crystal & symmetry & functional & result \\
\hline
ScTiCuZn intermetallic & F$\bar{4}$3m, #216 & r²SCAN & nearest neighbours (Sc–Cu) 2.77 Å; nearest neighbours (Ti–Cu) 2.77 Å; nearest neighbours (Ti–Zn) 2.77 Å \\
LaPd4In3 & R-3m & r²SCAN & nearest neighbours (Pd–In) 2.70 Å; nearest neighbours (La–Pd) 3.18 Å \\
RhCu$_{5}$Zn$_{6}$ intermetallic & Cmmm, #65 & r²SCAN & nearest neighbours (Cu–Zn) 2.56 Å; nearest neighbours (Rh–Zn) 2.59 Å \\
YNi2Al5 & I4/mmm & r²SCAN & nearest neighbours (Ni–Al) 2.40 Å; nearest neighbours (Y–Al) 2.89 Å \\
K$_{3}$Hg$_{2}$Cl$_{7}$ (potassium mercury chloride) & I4/mmm, #139 & r2SCAN+rVV10 & nearest neighbours (Hg–Cl) 2.54 Å; nearest neighbours (K–Cl) 3.05 Å \\
Ti$_{3}$GaC (titanium gallium carbide) & P2/m, #10 & r²SCAN & nearest neighbours (Ti–C) 2.06 Å; nearest neighbours (Ti–Ga) 2.79 Å \\
Y2MnPd3Si4 & P-4m2 & r²SCAN & nearest neighbours (Si–Si) 2.34 Å; nearest neighbours (Pd–Si) 2.44 Å; nearest neighbours (Mn–Si) 2.49 Å; nearest neighbours (Y–Si) 3.10 Å \\
Ba$_{3}$Ga$_{2}$Sn$_{2}$ intermetallic & Immm, #71 & r²SCAN & nearest neighbours (Ga–Ga) 2.44 Å; nearest neighbours (Ga–Sn) 2.76 Å; nearest neighbours (Ba–Ga) 3.60 Å \\
Y$_{2}$PdZn$_{5}$ intermetallic & Cmcm, #63 & r²SCAN & nearest neighbours (Zn–Zn) 2.47 Å; nearest neighbours (Pd–Zn) 2.52 Å; nearest neighbours (Y–Zn) 2.99 Å; nearest neighbours (Y–Pd) 3.03 Å \\
Ni3Cu2Zn2 & C2/m & r²SCAN & nearest neighbours (Ni–Zn) 2.47 Å; nearest neighbours (Ni–Cu) 2.48 Å \\
TaPt$_{5}$Zn$_{4}$ intermetallic & P4/mmm, #123 & r²SCAN & nearest neighbours (Pt–Zn) 2.65 Å; nearest neighbours (Ta–Pt) 2.80 Å \\
Cs2Zn3Se4 & Ibam & r2SCAN+rVV10 & nearest neighbours (Zn–Se) 2.45 Å; nearest neighbours (Cs–Se) 3.64 Å \\